Simulation summary

At the r²SCAN level, Mg2Zn3Al2 [C2/m] shows a volume of 16.7 Å³ per atom.
According to TM, Cs2Al2P2S [C2/m] has a hole mass (harmonic mean over directions) of 0.656 m_e.
According to HSE, a sheet of VMoNbS6 has an electron affinity of 5.84 eV.
According to AM05, a neutral Ca interstitial in Ca6VO8 [I4/mmm] (30-atom cell, from the pure elements) (remark: doubtful: it includes the strain energy of another functional's geometry) has a formation energy of -1.52 eV.